{"compound": "a-InGaZnO4", "system": "O atom (of a hydroxyl; neighbours In at 2.15 Å (which has 6 O), Zn at 2.25 Å (5 O), In at 2.31 Å (6 O); H at 0.975 Å; 0.97 Å from the defect) at interstitial H (charge -1; as a hydroxyl; nearest metals Ga at 2.7 Å, In at 2.8 Å, In at 2.8 Å, Zn at 2.9 Å and In at 2.9 Å)", "method": "r²SCAN", "remark": "not checked against measurements; a learned potential made the glass; it may ionize in a larger cell; metals trap two of the electrons, and in HSE06 such forms are almost never as stable as charge +1; without the cell's charged background, about 0.2 eV higher per unit of positive charge; with the core hole its sign may differ", "O 1s BE shift (initial state only) vs. mean O BE of the defect-free film [eV]": 0.24, "change in the atom's initial-state O 1s binding energy on introducing the defect [eV]": 0.74}
{"compound": "TiN(111), with a full layer of O in the places of the next N, and H on one O in three", "system": "reaction O-H* + MoO2Cl2 → O-MoO2Cl* + HCl (first ligand exchange), 0.93 nm² cell", "method": "transition-state theory on r²SCAN+rVV10", "remark": "this method missed its lab check on barriers; the path was followed in a higher electronic state", "log₁₀ of the rate of crossing the barrier from the gas, per free site, in s⁻¹, at p = 1 Torr and T = 300 °C": 3.8, "log₁₀ of the rate of crossing the barrier from the gas, per free site, in s⁻¹, at p = 1 Torr and T = 400 °C": 3.3, "log₁₀ of the first-order rate constant for reaction from the adsorbed state, in s⁻¹, at 100 °C": 1.6, "log₁₀ of the first-order rate constant for reaction from the adsorbed state, in s⁻¹, at 200 °C": 3.9, "log₁₀ of the first-order rate constant for reaction from the adsorbed state, in s⁻¹, at 300 °C": 5.4, "log₁₀ of the first-order rate constant for reaction from the adsorbed state, in s⁻¹, at 400 °C": 6.5}
{"compound": "single Ru adatom on one layer of pseudomorphic Zn on Cu(100)", "method": "transition-state theory on PBEsol", "remark": "not checked against measurements; the adatom is metastable, as it's lower once it enters or rearranges the surface; the adatom is partly embedded, or the surface buckles under it; functionals disagree on its spin; the added element's arrangement is assumed; the prefactor is assumed, and may be tenfold off", "exchange rate per path with a surface atom at 25 °C [s⁻¹]": 5200, "exchange rate per path with a surface atom at 100 °C [s⁻¹]": 430000, "exchange rate per path with a surface atom at 250 °C [s⁻¹]": 7.3e+07, "exchange rate per path with a surface atom at 400 °C [s⁻¹]": 1.3e+09}
{"compound": "silicon", "space_group": "Fd-3m", "system": "tensile loading in the [110] direction, uniaxial stress state", "method": "GGA-PBEsol", "remark": "not checked against measurements", "engineering tensile strain at peak stress [%]": 17.5}